First-principles data

When interstitial I in TaN (space group P-62m) (most stable site, I takes a site of N and pushes that atom out, I next to 5 Ta and 5 N, host Ta/N displaced off the lattice sites) is calculated with DFT (r2SCAN), the Bader charge of I is -0.63 e and the Bader volume of I is 20.3 Å³.